PET-OMAD-S (machine-learned potential) predicts that GeSi5 in Cm (-1.2% biaxial strain in the (001) plane) has an E(ε) − E(0) of 3.426 meV/atom and an average in-plane stress (σxx + σyy)/2 (tensile > 0) of -2.157 GPa.
EAM (force field) gives FeCo4Ni in P3m1 (biaxially strained by -0.5% in the (0001) plane) an E(ε) − E(0) of 0.471 meV/atom and an average in-plane stress (σxx + σyy)/2 (tensile > 0) of -1.741 GPa.